Calculated properties

## Si2N2O, recoiling Si atom, sinoite structure, axes c < b < a, bonded to 3 N and 1 O, 200-atom cell at 0 K, kicked along [0.4 -1 0.14], 32° from pointing at a bonded neighbour, on a line that passes 0.5 Å from the Si atom 3.0 Å ahead, one trajectory after a recoil of 56.3 eV
r²SCAN molecular dynamics results
potential energy relative to the perfect crystal at 36.96 fs: 36.94 eV
potential energy relative to the perfect crystal at 55.3 fs: 43.69 eV
potential energy relative to the perfect crystal at 83.28 fs: 40.25 eV
potential energy relative to the perfect crystal at 123.46 fs: 34.02 eV
potential energy relative to the perfect crystal at 184.81 fs: 28.47 eV
potential energy relative to the perfect crystal at 275.46 fs: 21.89 eV

## InGaZnO₄, O recoil, layered, Ga/Zn-ordered structure, axes b < a < c, bonded to 2 Ga and 2 Zn, 182-atom cell at 0 K, kicked along [1 -0.3 -0.75], 42° from pointing at a bonded neighbour, on a line that passes 0.3 Å from the O atom 2.6 Å ahead, one trajectory after a recoil of 24.8 eV
r2SCAN results
remark: not checked against measurements; may be off, as a trajectory didn't conserve energy well; may depend on the k-points and the cell's size
maximum potential energy along the trajectory relative to the perfect crystal: 16.39 eV

## Sb2Te3, recoiling Te atom, tetradymite structure, bonded to 6 Sb, 140-atom cell at 0 K, at r2SCAN+rVV10's lattice, kicked about 3° off [11-20], 45° from pointing at a bonded neighbour, on a line that passes 0.2 Å from the Te atom 4.3 Å ahead, one trajectory after a recoil of 22.6 eV
HSE06 on r²SCAN geometries results
remark: not checked against measurements
maximum potential energy along the trajectory relative to the perfect crystal: 13.94 eV

## HfO2, recoiling O atom, monoclinic baddeleyite structure, axes a < b < c, β = 99°, bonded to 4 Hf, 192-atom cell at 0 K, kicked about 3° off the line of one of its bonds, away from that neighbour, 43° from pointing at a bonded neighbour, 129° from the c axis, on a line that passes 0.9 Å from the O atom 3.7 Å ahead, one trajectory after a recoil of 35.7 eV
r²SCAN molecular dynamics results
potential energy relative to the perfect crystal at 312.52 fs: 17.13 eV
potential energy relative to the perfect crystal at 469.54 fs: 13.70 eV
potential energy relative to the perfect crystal at 702.04 fs: 10.47 eV
potential energy relative to the perfect crystal at 1054.53 fs: 7.77 eV

## BN [F4̄3m], B recoil, bonded to 4 N, 184-atom cell at 0 K, kicked along [-1 -0.72 0.65], 11° from pointing at a bonded neighbour, on a line that passes 0.3 Å from the N atom 1.5 Å ahead, one trajectory after a recoil of 35.7 eV
RPBE on r²SCAN geometries results
remark: not checked against measurements
maximum potential energy along the trajectory relative to the perfect crystal: 26.16 eV

## InGaAs2, recoiling Ga atom, CuAu-ordered zinc blende structure, bonded to 4 As, 144-atom cell at 0 K, kicked along [0.32 -1 -0.62], 23° from pointing at a bonded neighbour, on a line that passes 1.0 Å from the As atom 2.3 Å ahead, one trajectory after a recoil of 24.8 eV
r²SCAN molecular dynamics results
potential energy relative to the perfect crystal at 5.4 fs: 1.14 eV
potential energy relative to the perfect crystal at 8.21 fs: 3.06 eV
potential energy relative to the perfect crystal at 12.76 fs: 8.07 eV
potential energy relative to the perfect crystal at 18.35 fs: 9.01 eV
potential energy relative to the perfect crystal at 27.12 fs: 4.28 eV
potential energy relative to the perfect crystal at 40 fs: 6.02 eV